Simulation summary

Crystal; Functional; Interface energy E_int [J m-2]
ZnTe(001) contacted by RuAl; DFT-r2SCAN; 0.95
Ta5Si3 on Si(001), with segregated B; DFT-r2SCAN; 1.59
InAs(110) contacted by IrO2; DFT-r2SCAN; -1.39
TiPt8 on β-Ga2O3(100); DFT-r2SCAN; 1.26